{"formula": "In₉RbCs₂", "sg": "I4̄m2", "xc": "DFT-r2SCAN", "energy of mixing from CsIn3 and RbIn3 in the I-4m2 structure [meV/atom]": -2.317}